Simulation summary

formula, symmetry, theory, V/N [Å³/atom]
Al5InNP3As2, "Pm, No. 6", GFN1-xTB (tight binding), 20.6